C–O bond scission in CO* to give C* + O* on the Ru(0001) surface precovered with 9.8 CO/nm² (slab area 1.02 × 10⁻¹⁴ cm² per cell) was studied in harmonic transition-state theory on rev-vdW-DF2 (remark: this method missed its lab check on clean surfaces' barriers), where its log10 of the rate constant of the forward reaction in s⁻¹ at 200 °C equals -13.3, its log10 of the rate constant of the forward reaction in s⁻¹ at 300 °C equals -8.8, its log10 of the rate constant of the forward reaction in s⁻¹ at 400 °C equals -5.6, its log10(k_rev/s⁻¹) at 300 °C, per site at unit coverages equals -3.4 and its log10 of the probability of reaction per impinging gas molecule at 300 °C, provided the layer does not block it equals -10.1.